DFT results

ScTaN2 [P63/mmc], (10-10) surface; the study of adsorption in HSE06 (starting from r²SCAN's structures); adsorption energy of O by HSE06 -2.656 eV
trigonal Sc<sub>2</sub>HfN<sub>3</sub> [No. 164], (10-12) surface plane; the study of adsorption in HSE06 (starting from r²SCAN's structures); adsorption energy of O by HSE06 -0.442 eV
orthorhombic titanium diphosphide (TiP<sub>2</sub>) [No. 62], (210) surface plane; the study of adsorption in HSE06 (starting from r²SCAN's structures); adsorption energy of O by HSE06 -0.258 eV
β-NaFeO2-type magnesium silicon nitride, (010) surface plane; the study of adsorption in HSE06 (starting from r²SCAN's structures); adsorption energy of O by HSE06 1.65 eV; adsorption energy of S by HSE06 -0.33 eV; adsorption energy of O less that of S by HSE06 1.977 eV
monoclinic Nb<sub>2</sub>NiSi<sub>2</sub> [No. 12], (31-1) surface plane; the study of adsorption in HSE06 (starting from r²SCAN's structures); adsorption energy of O by HSE06 -2.575 eV
alpha-ditantalum carbide [No. 164], (0001) surface plane; the study of adsorption in HSE06 (starting from r²SCAN's structures); adsorption energy of O by HSE06 -2.619 eV
orthorhombic ZrNb<sub>2</sub>C<sub>3</sub> [No. 71], (010) surface plane; the study of adsorption in HSE06 (starting from r²SCAN's structures); adsorption energy of O by HSE06 0.194 eV
monoclinic MgHg<sub>2</sub>Te<sub>3</sub> [No. 9], (010) surface plane; the study of adsorption in HSE06 (starting from r²SCAN+rVV10's structures); adsorption energy of O by HSE06 1.51 eV; adsorption energy of S by HSE06 0.58 eV; adsorption energy of O less that of S by HSE06 0.93 eV
Nb4AlC3 [P63/mmc], (0001) surface; the study of adsorption in HSE06 (starting from r²SCAN's structures); adsorption energy of O by HSE06 -2.095 eV
orthorhombic WNiSi [No. 62], (210) surface plane; the study of adsorption in HSE06 (starting from r²SCAN's structures); adsorption energy of O by HSE06 -0.839 eV
W3B [Cmcm], (010) surface; the study of adsorption in HSE06 (starting from r²SCAN's structures); adsorption energy of O by HSE06 -1.641 eV
tetragonal Zr<sub>3</sub>Ge<sub>2</sub> [No. 127], (211) surface plane; the study of adsorption in HSE06 (starting from r²SCAN's structures); adsorption energy of O by HSE06 -3.151 eV
orthorhombic elemental gallium (Ga) [No. 64], (100) surface plane; the study of adsorption in HSE06 (starting from r²SCAN's structures); adsorption energy of O by HSE06 0.44 eV
CaIrSn [Pnma], (101) surface; the study of adsorption in HSE06 (starting from r²SCAN's structures); adsorption energy of O by HSE06 -0.35 eV; adsorption energy of C by HSE06 1.56 eV; adsorption energy of C less that of O by HSE06 1.915 eV
niobium indium carbide MAX phase [No. 194], (0001) surface plane; the study of adsorption in HSE06 (starting from r²SCAN's structures); adsorption energy of O by HSE06 -2.661 eV
tetragonal AgMg<sub>2</sub>AlTe<sub>4</sub> [No. 121], (102) surface plane; the study of adsorption in HSE06 (starting from r²SCAN+rVV10's structures); adsorption energy of O by HSE06 0.79 eV; adsorption energy of O less that of S by HSE06 0.64 eV